Calculations on P4/nmm BiOBr(001) on P63/mmc MoSe2(0001) with r²SCAN+rVV10 with HSE06 band edges yield a valence-band offset (film minus the substrate) of -2.47 eV and a conduction-band offset (film minus the substrate) of -1.08 eV.